Simulation summary

Crystal  Symmetry  Case  Method  Remark  Result  experiment
Ag2CuSn  Pmmm, orthorhombic  -  DFT-PBEsol  -  ρ_calc 9.823 g/cm3; mean nearest-neighbour distance 2.835 angstrom; lattice constant a 3.986 angstrom; lattice constant b 4.032 angstrom; c 4.186 angstrom; mean bond length between the Sn site and its 12 nearest neighbours 2.877 angstrom  -
wurtzite AlP  P63mc  +0.8% biaxial strain in the (0001) plane  hybrid DFT (HSE06)  -  theoretical smallest direct gap 3.112 eV  unstrained AlP (cubic, F-43m): smallest direct gap 3.6 eV (4.2 K, at Γ point)
MgSn5  P-62m, hexagonal  +2.25% [0001] uniaxial strain  optB88-vdW  -  average volume per atom 29.2 A^3/atom  -
La4SnSe3  I4/mmm, tetragonal  +0.8% [100] uniaxial strain  DFT (LDA)  -  DOS near E_F (about ±0.2 eV) 0.407 states/eV per atom  -
Cd3Hg3Se2Te4  Cm, monoclinic  +1.2% [010] uniaxial strain  r²SCAN+rVV10  -  strain-induced change in total energy 0.543 meV per atom; uniaxial stress (tension positive) 0.442 GPa  -
ordered CaZn0.75Cd0.25Si  Imm2, orthorhombic  -  PET-MAD-S 1.6 (machine-learned potential)  doubtful: the cell and its end members may not have kept one structure  ΔH_mix relative to CaZnSi (P63/mmc) and CaCdSi (P63/mmc) 8.842 meV per atom  -
Tl2MnSnS4  I-42m, tetragonal  -  CAM-B3LYP  -  average volume per atom 27.1 A^3/atom  -
ordered Cs0.5K0.5AgTe  P-3m1, trigonal  -  DFT-PBEsol  -  Debye temperature Θ_D from the average sound velocity 175.6 K  -
ordered InAs0.8Sb0.2  I-4, tetragonal  [001], [110] shear strain component = +1.2%  hybrid DFT (HSE06)  -  theoretical smallest direct gap 0.282 eV; strain-induced change in total energy 0.572 meV per atom; τ 0.513 GPa  -
CsI2  C2/m  -1% biaxial strain in the (100) plane  DFT (r2SCAN)  -  average volume per atom 55.0 A^3/atom  -
K2MgC2O6  R-3m, rhombohedral  -  revM11  -  theoretical energy gap 12.00 eV  -
Cu3AsS4  P-43m, cubic  +2% [110] uniaxial strain  OFR2  -  DOS near E_F (about ±0.2 eV) 0.330 states/eV per atom; strain-induced change in total energy 1.698 meV per atom; uniaxial stress (tension positive) 1.346 GPa  -
ordered InP0.5Sb0.5  P3m1, trigonal  -  DFT (LDA)  -  formation energy per atom -0.10 eV per atom  -
B2PAs  P-4m2, tetragonal  -  GFN1-xTB (tight binding)  without LO-TO splitting  maximum zone-center phonon frequency (no LO-TO splitting) 743 cm⁻¹  -
GaB4AsP3Sb  P1, triclinic  -  DFT (LDA)  doubtful  effective mass of electrons 0.31 m₀  -
RbIF2  C2/m, monoclinic  -  MN12-SX  -  theoretical energy gap 3.25 eV  -